First-principles data

We ran HISS on near-interfacial V_O in an amorphous ZrO2/Al2O3 bilayer, both layers amorphous (0.1 Å into the amorphous Al2O3 from interface 1, total charge 0, reaction: the O vacancy + H2 → 2 H on its cations) (remark: one path at one site in one model; the start was held apart, and is no minimum; the H2 is bound to the site; not checked against measurements) and found that its initial-state energy relative to the isolated neutral site and gas-phase H2 is 0.74 eV.
We ran r2SCAN+rVV10 on MoCl5 adsorbed on a full inhibitor layer of (dimethylamino)trimethylsilane (bound by SiMe3(NMe2) + H* → SiC3H9* + C2H7N; 3.9 per nm²), less one molecule per cell, on amorphous Ta2O5 with 4.7 OH/nm² (1.27 nm² cell) (remark: not checked against measurements; one patch of a glass that a learned potential made; the slab has a lower form) and found that its non-dissociative adsorption energy (negative if bound) is -0.52 eV.